| Crystal | Space group | Theory | Result | observed |
|---|---|---|---|---|
| CaPbSe<sub>2</sub> | R-3m, No. 166 | r2SCAN+rVV10 | density 6.10 g/cm³; energy above competing phases 25 meV/atom; cohesive energy 4.16 eV/atom | - |
| CsCuO | Cmcm, No. 63 | r2SCAN+U | density 4.53 g/cm³; energy above competing phases -55 meV/atom | - |
| BaSrSnS3 | P3m1 | r2SCAN+rVV10 | density 4.32 g/cm³; energy above competing phases 106 meV/atom; cohesive energy 4.55 eV/atom | - |
| NaSmGeO<sub>4</sub> | Pnma, No. 62 | HSE06 hybrid DFT | density 5.05 g/cm³; energy above competing phases -29 meV/atom | NaSmGeO4 (Pna21): density = 5.13 g/cm³ (single crystal, X-ray density, X-ray diffraction) |